DFT results

[r2SCAN+rVV10] O5 Sb1 W1 (P1, No. 1): heat of formation = -1.98 eV/atom
[r2SCAN] Cu1 O3 Sr1 (Pm-3m, No. 221) (remark: the magnetic order is undecided): largest atom-resolved magnetic moment = 0.12 Bohr magnetons, saturation magnetic polarisation Js = 0.07 T, modulus of the electron spin polarization P(EF) = 48 %, ferromagnetic stabilization energy relative to the lowest competing magnetic order = 2 meV per magnetic atom